Computed values

## TiGaO3 (R3c)
revTPSS results
remark: doubtful: it includes the strain energy of another functional's geometry
energy of mixing from Ga2O3 and Ti2O3 in the R-3c structure: 117.6 meV/atom

## CaZnHf2O4F4 (Cm, no. 8)
DFT-PBEsol results
remark: doubtful: the cell and its end members may not have kept one structure
energy of mixing from CaHfO2F2 and ZnHfO2F2 in the R3m structure: -16.21 meV/atom